Calculated properties

[RPBE ΔSCF on r2SCAN+rVV10 geometries] Ru(0001) surface with a monolayer of hydrogen adsorbed at fcc hollow sites, surface Ru atom (bonded to 4 H and 9 Ru; 0.1 Å above the adsorbate-free surface's top heavy atom) beside intact adsorbed O2, coverage 0.99 per nm² (remark: at best metastable, as a reacted form is lower; a bond of the surface opens): core-level Ru 3d5/2 binding energy (from the Fermi level, calibrated to one measured line) = 279.97 eV, core-level Ru 3d5/2 binding-energy shift (relative to the substrate's own line) = -0.03 eV